When Nb in place of one Si atom in the top plane of the Si-terminated TaSi2(10-12) surface is calculated with BEEF-vdW on rescaled rev-vdW-DF2 geometries (remark: the same calculation in rev-vdW-DF2 missed its lab check on pure metals), the Nb-for-Si substitution energy vs. solid niobium and silicon is 1.73 eV and the seg. energy (ref. like site at depth 4.2 Å, negative favors this site) is -0.14 eV. We ran RPBE on rescaled rev-vdW-DF2 geometries on Al/Ir-terminated IrAl(110) with one Ir atom 2.3 Å below the surface replaced by Nb (remark: the same calculation in rev-vdW-DF2 missed its lab check on pure metals) and found that its Nb-for-Ir substitution energy vs. solid niobium and iridium is 1.55 eV and its seg. energy (ref. like site at depth 4.4 Å, negative favors this site) is -1.04 eV. We ran rev-vdW-DF2 on stepped Ru(10-15) with one Ru atom at a depth of 0.8 Å replaced by Ir (remark: this method missed its lab check on pure metals) and found that its Ir-for-Ru substitution energy vs. solid iridium and ruthenium is -0.29 eV and its seg. energy (ref. like site at depth 3.9 Å, negative favors this site) is -0.09 eV. We ran RPBE on rescaled rev-vdW-DF2 geometries on a single substitutional Mg impurity in the surface plane of Mo(111) (remark: the same calculation in rev-vdW-DF2 missed its lab check on pure metals) and found that its Mg-for-Mo substitution energy vs. solid magnesium and molybdenum is -0.79 eV and its seg. energy (ref. like site at depth 5.2 Å, negative favors this site) is -2.09 eV.